First-principles data

We ran DFT (PBEsol) on cubic Na2WO4 [Fd-3m] and found that its calculated bandgap is 4.94 eV. When tetragonal Sr4ZnAl [P4/mmm] is calculated with SCAN, the calculated bandgap is 0.00 eV. We ran DFT (r2SCAN) on hexagonal ordered Mo0.5W0.5Rh3 [P-6m2] and found that its calculated bandgap is 0.00 eV. We ran DFT-LDA on monoclinic Ga2AlP2N [Cm] and found that its calculated bandgap is 0.33 eV.